DFT results

Ba2CuN2 (I4/mmm) / DFT-r2SCAN / nearest neighbours (Cu–N): 1.79 Å / nearest neighbours (Ba–N): 2.75 Å